First-principles data

PBE+D3(BJ) predicts that NbWS4 (space group No. 6) has an average interlayer spacing of 5.884 Å.
PBE+D3(BJ) gives CdZnP2S6 (space group No. 5) an average interlayer spacing of 6.424 Å.
PBE+D3(BJ) predicts that HfNbSe4 (space group No. 10) has an average interlayer spacing of 6.050 Å.
PBE+D3(BJ) predicts that Bi4AsTe4Cl (space group No. 12) has an average interlayer spacing of 9.807 Å.